Simulation summary

The reaction [C3H8Si]H* + RuO4 → [C3H8Si]ORuO2(OH)* at a full inhibitor layer of (dimethylamino)trimethylsilane (bound by SiMe3(NMe2) + H* → SiC3H9* + C2H7N; 2.8 per nm²), less one molecule per cell, on a-SiO<sub>2</sub> with a surface OH coverage of 4.1 per nm² (supercell area 1.45 nm², p<sub>gas</sub> = 10 Pa) was studied in transition-state theory on rev-vdW-DF2//r²SCAN+rVV10 (remark: not checked against measurements; one patch of a glass that a learned potential made; the slab has a lower form; with estimated vibrations), where its Arrhenius activation energy at 250 °C, relative to the adsorbed state equals 1.19 eV, its decadic logarithm of the rate coefficient in s⁻¹ for reaction out of the adsorbed state at 250 °C equals 0.1, its log10(k_−1/s⁻¹) for the reverse step at 250 °C equals 0.1 and its base-10 logarithm of the reactive sticking coefficient, 250 °C equals -13.2.
Within transition-state theory on r²SCAN+rVV10, the reaction HfCp(OMe)3 → C8H13HfO3* + H* (by C-H scission; HfCp(OMe)3 = (cyclopentadienyl)trimethoxohafnium) at a full inhibitor layer of acetic acid (bound by AcOH → C2H3O2* + ½ H2; 7.6 per nm²), less one molecule per cell, on clean (0001) surface of ruthenium (supercell area 1.57 nm², p<sub>gas</sub> = 10 Pa) (remark: not checked against measurements; with estimated vibrations) is found to have an Arrhenius activation energy at 250 °C, relative to the adsorbed state of 1.35 eV, a log₁₀ of the Arrhenius prefactor for the surface reaction starting from the adsorbed state, in s⁻¹, at 250 °C of 8.4, a decadic logarithm of the rate coefficient in s⁻¹ for reaction out of the adsorbed state at 250 °C of -4.6, a log10(k_−1/s⁻¹) for the reverse step at 250 °C of 9.0 and a base-10 logarithm of the reactive sticking coefficient, 250 °C of -15.5.
Within transition-state theory on rev-vdW-DF2//r²SCAN+rVV10, the reaction [C6H6N]* + Mo(MeCp)(CO)2(NO) → [C6H6N]Mo(MeCp)(CO)(NO)* + CO (Mo(MeCp)(CO)2(NO) = dicarbonyl(methylcyclopentadienyl)(nitrosyl)molybdenum) at a full inhibitor layer of aniline (bound by aniline + OH* → C6H6N* + H2O; 4.5 per nm²) on a-Al<sub>2</sub>O<sub>3</sub> with a surface OH coverage of 7.2 per nm² (supercell area 1.11 nm², p<sub>gas</sub> = 10 Pa) (remark: not checked against measurements; from a constrained structure, not a true saddle; one patch of a glass that a learned potential made; the slab has a lower form; with estimated vibrations) is found to have an Arrhenius activation energy at 250 °C, relative to the adsorbed state of 4.91 eV, a decadic logarithm of the rate coefficient in s⁻¹ for reaction out of the adsorbed state at 250 °C of -36.0 and a base-10 logarithm of the reactive sticking coefficient, 250 °C of -49.9.
The reaction [C5H7O2]* + Hf(NEtMe)4 → NEtMe* + [C5H7O2]Hf(NEtMe)3 (Hf(NEtMe)4 = tetrakis(ethylmethylamido)hafnium) at a full inhibitor layer of acetylacetone (enol) (bound by Hacac + NH2* → C5H7O2* + NH3; 3.4 per nm²) on a-Si<sub>3</sub>N<sub>4</sub> surface bearing 4.3 NH<sub>2</sub> groups and 4.3 NH groups per nm² (supercell area 1.16 nm², p<sub>gas</sub> = 10 Pa) was studied in transition-state theory on rev-vdW-DF2//r²SCAN+rVV10 (remark: not checked against measurements; from a constrained structure, not a true saddle; its edge-sharing tetrahedra may be unusually reactive; one patch of a glass that a learned potential made; other bonds change too; the slab has a lower form; with estimated vibrations), where its Arrhenius activation energy at 250 °C, relative to the adsorbed state equals 5.96 eV, its decadic logarithm of the rate coefficient in s⁻¹ for reaction out of the adsorbed state at 250 °C equals -44.4 and its base-10 logarithm of the reactive sticking coefficient, 250 °C equals -59.7.
Within transition-state theory on rev-vdW-DF2//r²SCAN+rVV10, the reaction Ru(EtCp)2 → C14H17Ru* + H* (by C-H scission; Ru(EtCp)2 = bis(ethylcyclopentadienyl)ruthenium) at a full inhibitor layer of (dimethylamino)trimethylsilane (bound by SiMe3(NMe2) → SiC5H14N* + ½ H2; 2.0 per nm²) on clean (110) surface of tungsten (supercell area 1.48 nm², p<sub>gas</sub> = 10 Pa) (remark: not checked against measurements; the inhibitors move aside, over an unknown barrier; with estimated vibrations) is found to have an Arrhenius activation energy at 250 °C, relative to the adsorbed state of 1.27 eV, a decadic logarithm of the rate coefficient in s⁻¹ for reaction out of the adsorbed state at 250 °C of 0.4, a log10(k_−1/s⁻¹) for the reverse step at 250 °C of -0.7 and a base-10 logarithm of the reactive sticking coefficient, 250 °C of -13.3.
The reaction [CH3O3S]* + Ru(EtCp)2 → EtCp* + [CH3O3S]Ru(EtCp) (Ru(EtCp)2 = bis(ethylcyclopentadienyl)ruthenium) at a full inhibitor layer of methanesulfonic acid (bound by MeSO3H → CH3SO3* + ½ H2; 5.4 per nm²) on clean (111) surface of copper (supercell area 1.48 nm², p<sub>gas</sub> = 10 Pa) was studied in transition-state theory on optB88-vdW//r²SCAN+rVV10 (remark: not checked against measurements; a higher saddle may lie on the way; a surface atom is drawn up, over an unknown barrier; an inhibitor lifts off the surface, over an unknown barrier; from a constrained structure, not a true saddle; the reference layer relaxed to a lower form; the true top may be higher; with estimated vibrations), where its Arrhenius activation energy at 250 °C, relative to the adsorbed state equals 3.43 eV, its decadic logarithm of the rate coefficient in s⁻¹ for reaction out of the adsorbed state at 250 °C equals -19.2 and its base-10 logarithm of the reactive sticking coefficient, 250 °C equals -30.4.
The reaction [C2H3O2]* + HfCp2Cl2 → Cl* + [C2H3O2]Hf(C5H5)2Cl* (HfCp2Cl2 = dichlorobis(cyclopentadienyl)hafnium) at a full inhibitor layer of acetic acid (bound by AcOH + OH* → C2H3O2* + H2O; 6.7 per nm²) on amorphous HfO2 with 6.7 OH per nm² (1.19 nm² cell, gas at 10 Pa) was studied in transition-state theory on r²SCAN+rVV10 (remark: not checked against measurements; a higher saddle may lie on the way; an unconfirmed saddle; one patch of a glass that a learned potential made; with estimated vibrations), where its Arrhenius activation energy at 250 °C, relative to the adsorbed state equals 1.39 eV, its log₁₀ of the Arrhenius prefactor for the surface reaction starting from the adsorbed state, in s⁻¹, at 250 °C equals 11.7, its decadic logarithm of the rate coefficient in s⁻¹ for reaction out of the adsorbed state at 250 °C equals -1.6 and its base-10 logarithm of the per-site forward rate in s⁻¹ at 250 °C, assuming no reverse reaction equals -7.4.